CsPb(HF2)3 [R-3] by DFT (r2SCAN) -> energy spacing of the two uppermost valence bands 1.54 eV
Au2InSbSe4 [P1] by r²SCAN+rVV10 -> energy spacing of the two uppermost valence bands 0.59 eV
C22H16F6N4O8S2U [P-1] by r²SCAN+rVV10 -> energy spacing of the two uppermost valence bands 0.23 eV
CuRhGeS4 [Imma] by DFT (r2SCAN) -> energy spacing of the two uppermost valence bands 0.02 eV
Tl2B2Se7 [C2/c] by r²SCAN+rVV10 -> energy spacing of the two uppermost valence bands 0.05 eV
CaIn2I4 [C2/m] by r²SCAN+rVV10 -> energy spacing of the two uppermost valence bands 0.46 eV
C10H18O6 [P21/c] by r²SCAN+rVV10 -> energy spacing of the two uppermost valence bands 0.00 eV
C12H19NO4 [P21] by r²SCAN+rVV10 -> energy spacing of the two uppermost valence bands 0.00 eV
HgAl4O7 [C2/c] by DFT (r2SCAN) -> energy spacing of the two uppermost valence bands 0.07 eV
AgBiO(SeO4) [C2/c] by DFT (r2SCAN) -> energy spacing of the two uppermost valence bands 0.85 eV
NaCuS2 [Pnnm] by DFT (r2SCAN) -> energy spacing of the two uppermost valence bands 0.00 eV
Ca2AlVO6 [P2_1/c] by DFT (r2SCAN) -> energy spacing of the two uppermost valence bands 0.00 eV
C14H10ClN3Pt [C2/c] by r²SCAN+rVV10 -> energy spacing of the two uppermost valence bands 0.00 eV
HfAuIn [F-43m] by DFT (r2SCAN) -> energy spacing of the two uppermost valence bands 0.00 eV
KNa4Cl5 [R-3m] by DFT (r2SCAN) -> energy spacing of the two uppermost valence bands 0.00 eV
C6H14ClNO3Zn [P-1] by r²SCAN+rVV10 -> energy spacing of the two uppermost valence bands 0.04 eV
Rh2S3 [R-3c] by DFT (r2SCAN) -> energy spacing of the two uppermost valence bands 0.18 eV
C10H16N6S [P-1] by r²SCAN+rVV10 -> energy spacing of the two uppermost valence bands 0.06 eV
C6H14O [C2/m] by r²SCAN+rVV10 -> energy spacing of the two uppermost valence bands 0.15 eV
Sr3AlP3 [Pnma] by r²SCAN+rVV10 -> energy spacing of the two uppermost valence bands 0.00 eV
C9H18Cl2N6OS [P-1] by r²SCAN+rVV10 -> energy spacing of the two uppermost valence bands 0.05 eV
Bi2Sn3Se6 [R-3m] by r²SCAN+rVV10 -> energy spacing of the two uppermost valence bands 0.42 eV
Ba2SiS4 [Ama2] by r²SCAN+rVV10 -> energy spacing of the two uppermost valence bands 0.07 eV
C8H12N2O6 [P2_1] by r²SCAN+rVV10 -> energy spacing of the two uppermost valence bands 0.00 eV